Computed values

alpha-SnTe, holes | r²SCAN + SOC (remark: The undoped crystal's own electrons and holes change the coefficient by 10 μV/K or more up to 10¹⁸ per cm³ at 300 K, up to 10¹⁹ at 600 K and up to 10²⁰ at 900 K, and the second set's often at heavier doping and lower temperature too. Those values hang on the gap, and on giving electrons and holes the same relaxation time. r2SCAN usually makes a gap too narrow. HSE06 gives these bands a gap of 0.23 eV) | S at carrier concentration 1e+19 cm⁻³ and T = 900 K: 126 μV K⁻¹ | S at carrier concentration 1e+20 cm⁻³ and T = 900 K: 206 μV K⁻¹ | S at carrier concentration 1e+21 cm⁻³ and T = 900 K: 97 μV K⁻¹